Crystal, Space group, Case, Functional, Remark, Result
Sc₆MnAs₂(101̄0) surface, P6̄2m, 6.2 Å film, HSE06, -, calculated band gap Eg 0.00 eV
Ta₃Pt₄(110) surface, I4/mmm, 11.9 Å film, WC, -, electron work function 4.72 eV
Ga₄Se₃S, P6̄m2, -, HSE06+D3(BJ), -, calculated maximum gap around the Fermi energy 1.780 eV; calculated energy gap between occupied and unoccupied states 1.780 eV
Ca₂MgZn₄Ge₃, P4̄m2, -, r²SCAN, -, lattice parameter a 4.168 angstrom; unit cell dimension c 11.09 angstrom
CdHg₂Te₃(100) surface, I4̄m2, 9.2 Å film, HISS, doubtful: it includes the strain energy of another functional's geometry, specific surface energy 0.19 J/m²
TaNb₆, I4/mmm, "neutral tantalum vacancy (V_Ta), 35-atom cell, Ta-rich", r2SCAN+SOC, -, defect formation enthalpy ΔHf 2.85 eV
Ti₂Ge(001) surface, P4/nmm, 14.2 Å film, r²SCAN, -, N(E) within ~0.2 eV of EF 0.737 states/eV per atom
PtZnIn, F-43m, "(110) surface, 4.3 Å film", HSE06, -, electron work function 4.39 eV
cinnabar-type HgSe, P3221, "Ni substituting for Hg, 1 in 12", r2SCAN+rVV10, -, substitution energy E_sub 0.98 eV
Pd6Se7Cl, Pm, far pair, PBEsol, -, N(E) within ~0.4 eV of EF 0.546 states/eV per atom; pair binding energy (negative = bound) -0.046 eV
Mn3Si4, I4/mmm, "Zn substituting for Si (next to 8 Mn and 6 Si), 1 in 20", PBEsol, -, N(E) within ~0.4 eV of EF 0.598 states/eV per atom; spin polarization near EF -30.10 %; total magnetic moment per cell 5.365 μ_B; maximum atom-resolved spin moment 0.925 μ_B
La2SbO2, I4/mmm, "(101) surface, 3.8 Å film", r²SCAN, "doubtful: the cells may differ in a second way, such as a distortion that only some of them made, so their differences needn't come from the stated change", electron work function 3.34 eV